* h-BN (space group P6₃/mmc, No. 194), Si(B)–V(B) center, at the measured lattice, charge -1, spin 1/2, about C1 symmetry, nucleus: N with 2 B at 1.40 Å, with the most spin: DD-PBE0 on HSE06 geometries isotropic part of the nitrogen-14 hyperfine tensor 105 MHz, ¹⁴N anisotropic hyperfine constant b (A∥ = a + 2b) 31.0 MHz, ¹⁴N NQCC 2.41 MHz, N↑ − N↓ in the atom's Voronoi cell 0.632 electrons
* wurtzite AlN (space group P6₃mc, No. 186), Cr(Al), charge 0, spin 3/2, about Cs symmetry, nucleus: N with 3 Al at 1.89 Å and 1 Cr at 1.97 Å, 1.97 Å from the atom with the most spin: DD-PBE0 on HSE06 geometries isotropic part of the nitrogen-14 hyperfine tensor -3.09 MHz, ¹⁴N anisotropic hyperfine constant b (A∥ = a + 2b) -0.84 MHz, ¹⁴N NQCC 0.69 MHz, N↑ − N↓ in the atom's Voronoi cell 0.011 electrons
* alpha-GaN, Li(Ga)–Liᵢ center, charge 0, spin 1/2, about Cs symmetry, nucleus: N with 3 Ga at 1.94 to 1.97 Å and 1 Li at 1.96 Å, with the most spin: PBEsol on HSE06 geometries isotropic part of the nitrogen-14 hyperfine tensor 12.6 MHz, ¹⁴N anisotropic hyperfine constant b (A∥ = a + 2b) 20.4 MHz, ¹⁴N NQCC 1.40 MHz, N↑ − N↓ in the atom's Voronoi cell 0.435 electrons